Simulation summary

r²SCAN+SOC gives Ta_W in MgWRh2 (P4/mmm, no. 123) (1 out of 8) a substitution energy E_sub of -1.12 eV.

GGA-PBEsol gives Ta_Hf in a sheet of HfSn2Se6 (1 out of 4) (remark: doubtful) a substitution energy E_sub of 1.12 eV.

HSE predicts that B substituting for C (site 1 of 4) in Hf7TiC8 (P4/mmm) (1 in 16) has a substitution energy E_sub of 1.47 eV.

r²SCAN gives Ta_V in palmierite-type Sr3V2O8 (1 out of 4) a substitution energy E_sub of -0.33 eV.

PET-OMAD-S (machine-learned potential) gives Zn substituting for Al in Ba3AlO5 (I4/mcm) (1 in 8) a substitution energy E_sub of 5.62 eV.

r²SCAN predicts that Hg_B in cubic BAs (F-43m, no. 216) (1 out of 16) (remark: doubtful) has a substitution energy E_sub of 3.59 eV.

GGA-PBEsol predicts that Sn_Pd (4-fold site) in Pd2Si (P31m, no. 157) (1 out of 18) has a substitution energy E_sub of 3.10 eV.

r²SCAN+D3(BJ) predicts that Bi substituting for S (site 4 of 4) in TaWS4 (R3m) (1 in 16) has a substitution energy E_sub of 2.58 eV.

GAM predicts that Ca substituting for Nb in A15 Nb3Sn (Pm-3n) (1 in 24) (remark: doubtful: it includes the strain energy of another functional's geometry) has a substitution energy E_sub of 2.53 eV.

OFR2 predicts that Ta_Nb in TiNb2Sn (P4_2/mmc, no. 131) (1 out of 16) (remark: doubtful: it includes the strain energy of another functional's geometry) has a substitution energy E_sub of 0.24 eV.

GGA-PBEsol predicts that Ga_Pb (site 2 of 3) in ordered PbS0.25Se0.75 (Imm2, no. 44) (1 out of 16) has a substitution energy E_sub of 0.83 eV.

r²SCAN+SOC gives Lu substituting for Sc (next to 2 In and 10 Sc) in Sc7In (Fm-3m) (1 in 28) a substitution energy E_sub of 0.04 eV.

GGA-PBEsol gives Au_Ir in Nb6IrNi (Pm-3, no. 200) (1 out of 4) a substitution energy E_sub of 1.34 eV.

r²SCAN gives Pb substituting for Al (site 2 of 2) in MgZr12Al3 (P4/mmm) (1 in 6) a substitution energy E_sub of 0.37 eV.

r²SCAN+SOC predicts that Pt_Pd (site 1 of 2) in MgPd2Cu (I4/mmm, no. 139) (1 out of 16) (remark: doubtful: it includes the strain energy of another functional's geometry) has a substitution energy E_sub of -0.15 eV.

HSE gives I substituting for Se (site 1 of 7) in a sheet of In2Ga6Se7S (1 in 14) a substitution energy E_sub of 1.87 eV.

GGA-PBEsol gives Sr_La in LaPdGa5 (P4/mmm, no. 123) (1 out of 4) a substitution energy E_sub of 1.06 eV.

GGA-PBEsol predicts that Ge_Al in Ga3AlNP3 (Pmm2, no. 25) (1 out of 4) has a substitution energy E_sub of 1.53 eV.

GGA-PBEsol predicts that W_Mn (site 1 of 2) in Mn2FeNi (I-4m2, no. 119) (1 out of 16) (remark: doubtful: it relaxed to a cell whose proportions differ from the given one's by over 8%) has a substitution energy E_sub of 0.54 eV.

r²SCAN+D3(BJ) gives I_Te (site 3 of 4) in Mo3VS4Te4 (Pm, no. 6) (1 out of 8) a substitution energy E_sub of 0.72 eV.

LDA gives Ru_Ta in trirutile MgTa2O6 (1 out of 8) (remark: doubtful: it includes the strain energy of another functional's geometry) a substitution energy E_sub of 7.76 eV.

BLYP gives Na_Ti in TiCr2 (Fd-3m, no. 227) (1 out of 8) a substitution energy E_sub of 3.89 eV.

r²SCAN gives Sn_Al (next to 6 Al and 6 Cu) in NiCu2Al2 (R3m, no. 160) (1 out of 14) (remark: doubtful) a substitution energy E_sub of 1.46 eV.

GGA-PBEsol gives Pd_Cu in BaNiCu2 (R-3m, no. 166) (1 out of 16) a substitution energy E_sub of -0.67 eV.

PET-OMat-S (machine-learned potential) gives Sb_Se (next to 2 Cd and 2 Hg) in Cd2HgSe2Te (Cm, no. 8) (1 out of 12) a substitution energy E_sub of 1.35 eV.

HSE predicts that Cl substituting for S (site 4 of 4) in Cd4HgS4Se (P1) (1 in 16) (remark: doubtful: it includes the strain energy of another functional's geometry) has a substitution energy E_sub of 0.31 eV.

r²SCAN+rVV10 predicts that Mo substituting for Ta in TaSi2 (P3212) (1 in 9) has a substitution energy E_sub of 0.18 eV.

r²SCAN gives Pt_Ag (6-fold site) in LaAg5 (P6/mmm, no. 191) (1 out of 30) (remark: doubtful) a substitution energy E_sub of -1.23 eV.

SCAN+rVV10 gives Li substituting for Cd in FrCdCl3 (Pm-3m) (1 in 8) (remark: doubtful: it includes the strain energy of another functional's geometry) a substitution energy E_sub of 0.59 eV.

r²SCAN gives La_Ca in CaAl4 (I4/mmm, no. 139) (1 out of 9) a substitution energy E_sub of -0.80 eV.

OFR2 predicts that Au_Ni in HfCoNiSi3 (R3m, no. 160) (1 out of 4) (remark: doubtful: it includes the strain energy of another functional's geometry) has a substitution energy E_sub of 1.13 eV.

HSE gives Gd_Zr in monoclinic ZrO2 (P2_1/c, no. 14) (1 out of 8) (remark: doubtful: it includes the strain energy of another functional's geometry) a substitution energy E_sub of 3.83 eV.